Simulation summary

CsNdSe$_{2}$ in #194 by r2SCAN+rVV10 => K$_{0}$ 38 GPa
Cu9O4 in R-3m by DFT-r2SCAN => K$_{0}$ 79 GPa
TaNb2AuC2S in R3m by DFT-r2SCAN => K$_{0}$ 196 GPa
CsTi$_{9}$C$_{6}$O$_{6}$ in #12 by DFT-r2SCAN => K$_{0}$ 99 GPa
Cu$_{3}$Pt$_{2}$RhTe$_{6}$ in #162 by r2SCAN+D4 => K$_{0}$ 78 GPa
Zr16TlPbC8Te6 in Amm2 by DFT-r2SCAN => K$_{0}$ 135 GPa
Mg$_{5}$Co$_{2}$O$_{8}$ in #71 by r2SCAN+U => K$_{0}$ 156 GPa
Co$_{10}$Ge$_{3}$Si$_{7}$ in #4 by DFT-r2SCAN => K$_{0}$ 221 GPa
Mg$_{4}$In$_{4}$SnTe$_{12}$ in #5 by r2SCAN+rVV10 => K$_{0}$ 26 GPa
WP$_{8}$O$_{12}$ in #166 by DFT-r2SCAN => K$_{0}$ 31 GPa
Mg$_{3}$ZnTe$_{4}$ in #215 by DFT-r2SCAN => K$_{0}$ 40 GPa
Ba$_{2}$MgPt$_{2}$Cu in #115 by DFT-PBEsol => K$_{0}$ 44 GPa
Rb$_{6}$Mo$_{2}$O$_{9}$ in #225 by DFT-r2SCAN => K$_{0}$ 26 GPa
MgIn$_{2}$Te$_{4}$ in #31 by r2SCAN+rVV10 => K$_{0}$ 27 GPa
Ta$_{3}$Ga$_{2}$N$_{2}$ in #187 by DFT-r2SCAN => K$_{0}$ 220 GPa
Ru2GaAlGe in I41/amd by DFT-r2SCAN => K$_{0}$ 199 GPa
ZrAl$_{8}$C$_{7}$ in #166 by DFT-r2SCAN => K$_{0}$ 179 GPa
MgScTi$_{2}$CN$_{3}$ in #123 by DFT-r2SCAN => K$_{0}$ 233 GPa
Cs3Sc8Zr3Se16 in R3m by DFT-PBEsol => K$_{0}$ 54 GPa
YScZrPbB3N in P-6m2 by DFT-r2SCAN => K$_{0}$ 126 GPa
FeTi$_{5}$Sn$_{2}$O$_{16}$ in #47 by r2SCAN+U => K$_{0}$ 213 GPa
TaNiPt in #59 by DFT-r2SCAN => K$_{0}$ 235 GPa
K2Pt in I4/mcm by r2SCAN+rVV10 => K$_{0}$ 26 GPa
TiMo$_{2}$Al$_{5}$Si in #5 by DFT-r2SCAN => K$_{0}$ 139 GPa